HSE06 on r2SCAN geometries predicts that a Ga atom (bonded to 5 O; 3.22 Å from the defect) at interstitial H (charge -1; as a hydroxyl; nearest metals Ga at 2.4 Å, In at 2.6 Å, In at 2.6 Å, Zn at 3.0 Å and Ga at 3.2 Å) in amorphous InGaZnO4 quenched at 270 K/ps (remark: such values missed their lab check; a learned potential made the glass; it may ionize in a larger cell; metals trap two of the electrons, and in HSE06 such forms are almost never as stable as charge +1; includes a lasting rearrangement of the glass) has a ⁷¹Ga QCC (C_Q) of -14.7 MHz.
LAK on r2SCAN geometries gives a Ga atom (bonded to 5 O at 1.79 to 2.34 Å) in amorphous InGaZnO_x (In/Ga/Zn molar ratio 1/2/1) (undefected host, quenched structure no. 2) (remark: such values missed their lab check; a learned potential made the glass) a ⁷¹Ga QCC (C_Q) of -29.6 MHz.
LAK on r2SCAN geometries predicts that a Ga atom (bonded to 4 O; 3.81 Å from the defect) at interstitial H (charge -1; as H on metal; nearest metals Ga at 1.6 Å, Ga at 2.5 Å, Zn at 2.8 Å, Zn at 2.9 Å and Zn at 3.4 Å) in amorphous InGaZnO_x (In/Ga/Zn molar ratio 1/3/2) (remark: such values missed their lab check; a learned potential made the glass; usually not the lowest form at this charge; includes a lasting rearrangement of the glass) has a ⁷¹Ga QCC (C_Q) of -14.1 MHz.
LAK on r2SCAN geometries gives a Ga atom (bonded to 5 O at 1.85 to 2.12 Å) in amorphous Ga2O3 (defect-free, quenched sample 1) (remark: such values missed their lab check; a learned potential made the glass) a ⁷¹Ga QCC (C_Q) of -21.8 MHz.